First-principles data

Formula, System, Functional, Remark, E_pot relative to the resting slab plus the isolated projectile [eV]
Si(111) surface with every top-layer atom capped by a single Cl, "one impact of a neutral 50 eV Ar atom, 0° incidence (along the normal), aimed 0.1 Å from the top Si atom, passing an Cl 2.1 Å above the top at 0.10 Å and an Si at the top at 0.10 Å, slab temperature 0 K, at the time the force on the projectile peaks", r2SCAN+rVV10 on r2SCAN geometries, "not checked against measurements; one trajectory, not a mean", 26.69
a-Si3N4 with F and NH after structural rearrangement, "one impact of a neutral 50 eV Ar atom, incident at 75° from the normal, on a line that passes 1.95 Å from F 0.4 Å below the top and 1.99 Å from H 0.7 Å above the top, slab at 0 K, at the moment of the greatest force on the projectile", DFT-r2SCAN, "not checked against measurements; one trajectory, not a mean; a learned potential made the glass", 7.21